Computed values

Sr2Fe2OS2Cl2 in I4/mmm by HSE06 -> lowest Γ-point phonon frequency excluding acoustic modes (imaginary reported as negative) 62.05 cm⁻¹
VB2 in R-3m, +1.6% uniaxial strain along [0001] by PBEsol -> lowest Γ-point phonon frequency excluding acoustic modes (imaginary reported as negative) 278.7 cm⁻¹
Rb2KTeH in P4/mmm, no. 123, uniaxially strained by +1% along [100] by SG4 -> lowest Γ-point phonon frequency excluding acoustic modes (imaginary reported as negative) 38.72 cm⁻¹, direction-averaged optical dielectric constant 4.040, zero-frequency electronic refractive index (directional average) 2.010
Zr3In in Pmmm, no. 47 by r²SCAN -> lowest Γ-point phonon frequency excluding acoustic modes (imaginary reported as negative) 109.7 cm⁻¹
Ca2Au2PSb in P3m1, no. 156, pressurized to 4 GPa by SevenNet-l3i5 (machine-learned potential) -> lowest Γ-point phonon frequency excluding acoustic modes (imaginary reported as negative) 59.55 cm⁻¹
Cs4BeAs2 in R-3m, no. 166, keeping the Cs4BeP2 lattice by MACE-MPA-0 (machine-learned potential) -> lowest Γ-point phonon frequency excluding acoustic modes (imaginary reported as negative) 27.94 cm⁻¹
Mg2SiO4 in P-3m1, no. 164, uniaxially strained by +3.6% along [11-20] by PBEsol -> lowest Γ-point phonon frequency excluding acoustic modes (imaginary reported as negative) 143.6 cm⁻¹, direction-averaged optical dielectric constant 2.889, zero-frequency electronic refractive index (directional average) 1.700; vs experiment: unstrained Mg2SiO4 (forsterite): refractive index = 1.65 (at 589 nm, mean of principal indices)
Ta4CoCuAl4 in Amm2, no. 38 by PET-OMat-S (machine-learned potential) -> lowest Γ-point phonon frequency excluding acoustic modes (imaginary reported as negative) 81.81 cm⁻¹
SrPtWO6 in P312, no. 149 by r2SCAN+D3(BJ)-ATM -> lowest Γ-point phonon frequency excluding acoustic modes (imaginary reported as negative) 94.47 cm⁻¹, direction-averaged optical dielectric constant 4.808, zero-frequency electronic refractive index (directional average) 2.193, birefringence Δn (n_e − n_o) -0.566
KNa2Au3SbAs in R3m by PET-OMat-S+D3(BJ) (machine-learned potential) -> lowest Γ-point phonon frequency excluding acoustic modes (imaginary reported as negative) 34.49 cm⁻¹
SiSSe in Cmmm, no. 65, pressurized to 8 GPa by rev-vdW-DF2 -> lowest Γ-point phonon frequency excluding acoustic modes (imaginary reported as negative) 49.41 cm⁻¹
Sn3Ge2Si3 in P3m1, no. 156 by r²SCAN -> lowest Γ-point phonon frequency excluding acoustic modes (imaginary reported as negative) 36.50 cm⁻¹
ZrTi2Ni3Si3 in P3m1, no. 156 by PBEsol -> lowest Γ-point phonon frequency excluding acoustic modes (imaginary reported as negative) 121.1 cm⁻¹
GaIn3As3Sb in P3m1, no. 156 by PBEsol -> lowest Γ-point phonon frequency excluding acoustic modes (imaginary reported as negative) 28.08 cm⁻¹
thortveitite (Sc2Si2O7), (001) in-plane biaxial strain of -2.4% by r²SCAN -> lowest Γ-point phonon frequency excluding acoustic modes (imaginary reported as negative) 141.4 cm⁻¹, direction-averaged optical dielectric constant 3.337, zero-frequency electronic refractive index (directional average) 1.827; vs experiment: unstrained Sc2Si2O7 (thortveitite, C2/m): refractive index = 1.809 (single crystal, at 589 nm, greatest principal value)
BaMgTe2 in Cmcm by PBEsol -> lowest Γ-point phonon frequency excluding acoustic modes (imaginary reported as negative) -39.17 cm⁻¹, direction-averaged optical dielectric constant 6.600, zero-frequency electronic refractive index (directional average) 2.569